VSi2 (space group Fddd) was studied in rSCAN (remark: doubtful: it includes the strain energy of another functional's geometry), where its total-energy difference E − E_P6422 equals 24.72 meV/atom.